Calculated properties

Compound; Symmetry; Case; Functional; Result
SnGeTeSe; P1, triclinic; -; PET-OMAD-S (machine-learned potential); formation energy -0.24 eV/atom
Zr3Ta3Ga4; Amm2; +1.6% biaxial strain in the (001) plane; DFT-PBE; computed band gap 0.00 eV
PbSiGe2; P3m1, trigonal; -; MACE-MPA-0 (machine-learned potential); elastic constant C44 17.24 GPa
MnCoNi2; Pmmm; -; PET-OMat-S (machine-learned potential); volume 11.4 Å³/atom